Computed values

1. NH2 adsorbed on fluorinated α-Al2O3(1-102), with 8.2 terminal F and 8.2 bridging F per nm², coverage 0.82 per nm², intact: r2SCAN+rVV10 (remark: the surface is metastable, as it has a lower form; a bond of the surface opens) shortest N_ads–Al_surf bond distance 1.94 Å, largest adsorption-induced change in N-H bond length -0.007 Å